zinc fluorozirconate (ZnZrF6) (space group R-3, no. 148) was studied in r²SCAN, where its calculated direct gap Eg^dir equals 6.78 eV.
AgPS (space group Pnma) was studied in r2SCANh, where its calculated direct gap Eg^dir equals 1.01 eV, its crystal density equals 4.56 g/cm^3 and its decomposition energy (negative if stable) equals 40 meV per atom.